crystal, symmetry, method, result
BaInAlTe4, P4/nbm, r2SCAN, "κL along the highest-κ direction at 300 K (r2SCAN, BTE) 2.17 W/m·K; r2SCAN isotope effect P = (κ_pure − κ_nat)/κ_nat on the lattice thermal conductivity at 300 K 0.91 %"
ScTa3O9, P21/m, r2SCAN, total magnetic moment per atom 0.00 μB per atom